{"formula": "an O vacancy with added N near the interface of amorphous La2O3 on amorphous SiO2", "case": "0.5 Å into the amorphous La2O3 from interface 1", "xc": "TASK", "remark": "one site in one model; a metastable level in HSE06; the same calculation in HSE06 missed its lab check", "transition level above valence band of amorphous La2O3 (+1/0) [eV]": 1.68, "transition level above valence band of amorphous La2O3 (0/-1) [eV]": 1.11}